DFT results

formula  space group  system  functional  remark  result
hexagonal ordered WS0.5Se1.5  P-6m2  under uniaxial strain of -3% in the [11-20] direction  HSE06@PBE  -  theoretical minimum vertical band gap 1.836 eV
trigonal As2Ge2O5  P-3m1  -  rev-vdW-DF2  -  V/N 13.2 Å^3/atom
MgAgAs-type AuLuSn  -  at 1 gigapascals  PBEsol  without LO-TO splitting  highest phonon wavenumber at q = 0 (without LO–TO splitting) 155 cm^-1
monoclinic AsNb2O10Ta  Pm  at 16 gigapascals  HSE06@PBE  -  theoretical band gap E_g 2.19 eV
tetragonal intermetallic MoFe2Al  I4/mmm  under biaxial strain of -4.5% in the (001) plane, other dimensions fixed  SevenNet-l3i5 (machine-learned potential)  doubtful  energy difference ΔE with respect to the unstrained lattice 80.48 meV/atom; half-trace of the in-plane stress tensor (compression negative) -24.39 GPa
tetragonal O4SiTi  I4_1md  (100) biaxial strain, ε = -0.75%  PBEsol  -  theoretical minimum vertical band gap 1.532 eV
CrTaN2  P4/mmm  -  SevenNet-0 (machine-learned potential)  -  ΔH_f -0.71 eV atom⁻¹
monoclinic BGa3N8Sc4  Pm  -  PBE  doubtful  directionally averaged hole effective mass (harmonic mean) 2.718 m_0